α-quartz SiO2(10-10) with 7.6 vicinal silanols per nm², reaction O-H* + Si2Cl6 → O-Si(SiCl3)Cl2* + HCl (first ligand exchange; SiCl3 = trichlorosilyl), 1.31 nm² cell by transition-state theory on RPBE//r²SCAN+rVV10 (remark: r2SCAN+rVV10 missed its lab check on barriers) → base-10 logarithm of the forward reaction rate (s⁻¹ per vacant site) for the gaseous reactant at 1 Torr and 100 °C -26.1, base-10 logarithm of the forward reaction rate (s⁻¹ per vacant site) for the gaseous reactant at 1 Torr and 200 °C -20.8, base-10 logarithm of the forward reaction rate (s⁻¹ per vacant site) for the gaseous reactant at 1 Torr and 300 °C -17.2, base-10 logarithm of the forward reaction rate (s⁻¹ per vacant site) for the gaseous reactant at 1 Torr and 400 °C -14.7
H-passivated Ge(100)-(2×1), each dimer atom bonded to one H, reaction Ge-H* + SiH2Cl2 → Ge-SiH2Cl* + HCl (ligand exchange on a hydrogen-ended surface), 1.28 nm² cell by transition-state theory on r²SCAN+rVV10 (remark: not checked against measurements) → log₁₀ of the rate of crossing the barrier from the gas, per free site, in s⁻¹, at p = 1 Torr and T = 100 °C -16.8, log₁₀ of the rate of crossing the barrier from the gas, per free site, in s⁻¹, at p = 1 Torr and T = 200 °C -12.8, log₁₀ of the rate of crossing the barrier from the gas, per free site, in s⁻¹, at p = 1 Torr and T = 300 °C -10.2, log₁₀ of the rate of crossing the barrier from the gas, per free site, in s⁻¹, at p = 1 Torr and T = 400 °C -8.3, log10(k/s⁻¹) from the adsorbed state at 100 °C -8.9, log10(k/s⁻¹) from the adsorbed state at 200 °C -4.3
hydrogen-passivated Si(100)-2×1 surface with one H bonded to each dimer Si atom, reaction Si-H* + BCl3 → Si-Cl* + BHCl2 (ligand's swap with surface hydrogen), 1.18 nm² cell by transition-state theory on HSE06-D3(BJ)//r²SCAN+rVV10 with a CCSD(T) cluster correction (remark: not checked against measurements) → base-10 logarithm of the forward reaction rate (s⁻¹ per vacant site) for the gaseous reactant at 1 Torr and 100 °C -5.4, base-10 logarithm of the forward reaction rate (s⁻¹ per vacant site) for the gaseous reactant at 1 Torr and 200 °C -4.0, base-10 logarithm of the forward reaction rate (s⁻¹ per vacant site) for the gaseous reactant at 1 Torr and 300 °C -3.0, base-10 logarithm of the forward reaction rate (s⁻¹ per vacant site) for the gaseous reactant at 1 Torr and 400 °C -2.3, log10(k/s⁻¹) from the adsorbed state at 100 °C 1.4, log10(k/s⁻¹) from the adsorbed state at 200 °C 3.5